Calculated properties

When an F atom (in F5W; bonded to W; one of 5 alike) of the adsorbed product of the step O-H* + WF6 → O-WF5* + HF on AlN(10-10) surface with every topmost Al capped by one OH and every topmost N by one H (coverage 1.08 per nm²) is calculated with PBEsol ΔSCF on r²SCAN+rVV10 geometries (remark: its lab check passed, but had no case like this; the surface is metastable, as it has a lower form; the product may have lower forms), the core-level F 1s binding energy (from the vacuum level of the adsorbate-free surface, calibrated to one measured line) is 690.81 eV.
When a surface F atom (bonded to Mo of the adsorbate; 0.4 Å above the adsorbate-free surface's top heavy atom) beside reacted MoO2Cl2 (turned into Cl2FMoO2 (with F from the slab, on F and Ti)) on fluorinated anatase TiO<sub>2</sub>(101) slab with F densities of 5.2 nm⁻² (terminal) and 5.2 nm⁻² (bridging) (coverage 0.86 per nm²) is calculated with HSE06 ΔSCF on r²SCAN+rVV10 geometries (remark: its lab check passed, but had no case like this; other products may be lower), the core-level F 1s binding energy (from the vacuum level of the adsorbate-free surface, calibrated to one measured line) is 691.19 eV.
We ran PBEsol ΔSCF on r²SCAN+rVV10 geometries on a surface F atom (bonded to Mo of the adsorbate; 2.6 Å above the adsorbate-free surface's top heavy atom) beside reacted MoO2Cl2 (turned into Cl2FMoO2 (with F from the slab, on F and Ga)) on GaN(10-10), with one F on each top Ga and one H on each top N (coverage 1.01 per nm²) (remark: its lab check passed, but had no case like this; other products may be lower) and found that its core-level F 1s binding energy (from the vacuum level of the adsorbate-free surface, calibrated to one measured line) is 690.34 eV.
We ran r²SCAN ΔSCF on r²SCAN+rVV10 geometries on an F atom (bonded to Mo, and to Hf of the surface; one of 3 alike) of intact adsorbed MoF6 on fluorinated (001) surface of monoclinic HfO<sub>2</sub> with a bridging F coverage of 7.6 nm⁻² (coverage 0.95 per nm²) (remark: its lab check passed, but had no case like this; one of several forms of this termination; the surface is metastable, as it has a lower form; partly dissociated, with a bond stretched by over 18%; at best metastable, as a reacted form is lower) and found that its core-level F 1s binding energy (from the vacuum level of the adsorbate-free surface, calibrated to one measured line) is 691.06 eV.